r²SCAN gives Ba₂Pt₄GeAs₃ [P4̄m2] an interband ε2 (3 eV) of 8.1 and an interband ε2 (5 eV) of 8.0.
r²SCAN predicts that MgCo3Ga2 [P4/mmm] has an interband ε2 (0.5 eV) of 29, an interband ε2 (0.75 eV) of 30, an interband ε2 (1 eV) of 26, an interband ε2 (1.25 eV) of 26, an interband ε2 (1.5 eV) of 25 and an interband ε2 (2 eV) of 19.
r²SCAN predicts that Ba₃Pd₄In₂ [C2/m] has an interband ε2 (0.5 eV) of 63, an interband ε2 (0.75 eV) of 42, an interband ε2 (1 eV) of 30, an interband ε2 (1.25 eV) of 20, an interband ε2 (1.5 eV) of 15 and an interband ε2 (2 eV) of 12.
r²SCAN+rVV10 predicts that BaAg₂BiAs [P4/nmm] has an interband ε2 (0.5 eV) of 20, an interband ε2 (0.75 eV) of 20, an interband ε2 (1 eV) of 10, an interband ε2 (1.25 eV) of 7.5, an interband ε2 (1.5 eV) of 5.1 and an interband ε2 (2 eV) of 8.9.
r²SCAN gives Ag₅TeO₄ [C2/m] an interband ε2 (3 eV) of 4.5 and an interband ε2 (5 eV) of 3.9.
r²SCAN+U predicts that Sr₃Fe₂NbO₉ [P3̄m1] has an interband ε2 (3 eV) of 2.6 and an interband ε2 (5 eV) of 2.8.
r²SCAN gives Y₅InSn₂ [I4/mcm] an interband ε2 (0.5 eV) of 49, an interband ε2 (0.75 eV) of 36, an interband ε2 (1 eV) of 29, an interband ε2 (1.25 eV) of 26, an interband ε2 (1.5 eV) of 19 and an interband ε2 (2 eV) of 12.
r²SCAN predicts that Cu₂Ge [P4/nmm] has an interband ε2 (3 eV) of 14 and an interband ε2 (5 eV) of 7.9.